tetragonal scheelite BiVO4 in I41/a, Cd substituting for V, 1 in 4
functional: AM05
remark: doubtful: it includes the strain energy of another functional's geometry
substitution energy E$_{sub}$: 8.82 eV

BaSi2 in P4332, Cs substituting for Ba, 1 in 16
functional: r²SCAN+D3(BJ)-ATM
remark: doubtful
substitution energy E$_{sub}$: 2.25 eV

half-Heusler DyPdBi, substitutional silver on the palladium site, site fraction 1/8
functional: DFT-PBEsol
remark: doubtful: the cells may be in different spin or electronic states, so their differences needn't come from the stated change
substitution energy E$_{sub}$: 0.41 eV

γ-TiCu, substitutional manganese on the titanium site, site fraction 1/16
functional: optPBE-vdW
remark: doubtful: it includes the strain energy of another functional's geometry
substitution energy E$_{sub}$: 0.80 eV

Ba$_6$Mg$_7$ intermetallic in No. 166, substitutional lead on the magnesium site (3-fold site), site fraction 1/14
functional: GAM
remark: doubtful: it includes the strain energy of another functional's geometry
substitution energy E$_{sub}$: -0.51 eV

Mo$_5$RuPtAl intermetallic in No. 25, substitutional silver on the platinum site, site fraction 1/4
functional: r²SCAN+rVV10
substitution energy E$_{sub}$: 2.17 eV

Zr$_2$VAl$_3$ intermetallic in No. 166, substitutional zinc on the aluminum site, site fraction 1/12
functional: MACE-MPA-0 (machine-learned potential)
substitution energy E$_{sub}$: 0.35 eV

LaCu$_4$In intermetallic in No. 216, substitutional barium on the lanthanum site, site fraction 1/4
functional: r²SCAN+D3(BJ)-ATM
substitution energy E$_{sub}$: 1.69 eV